Computed values

MAX-phase Ti<sub>2</sub>AlN, -0.5% biaxial strain in the (0001) plane
functional: CHGNet 0.3.0 (machine-learned potential)
volume: 13.2 Å^3/atom

TaWNi (Ima2)
functional: r²SCAN
Ta–neighbour distance averaged over the 15 closest atoms: 2.933 Å